{"compound": "surface reaction CH3C(CH2)CHC(CH3)CH2O* + O* ⟶ CH3C(CH)CHC(CH3)CH2O* + OH* on the Ru(10-11) slab", "method": "RPBE//rev-vdW-DF2", "remark": "not checked against measurements", "ΔEr (each adsorbed species calculated separately) [eV]": 0.15}